DFT results

When Ta substituting for Ti in CaTiGeO5 [C2/c] (1 in 4) is calculated with r²SCAN+D3(BJ)-ATM, the net spin magnetization integrated over the cell is 1 μB and the highest spin moment of any atom is 0.368 μB.
We ran AM05 on Pt_Ti in β-Ti3Au [Pm-3n] (sublattice concentration 1/24) and found that its density of states N(E) averaged over approximately EF ± 0.4 eV is 1.070 states/eV per atom.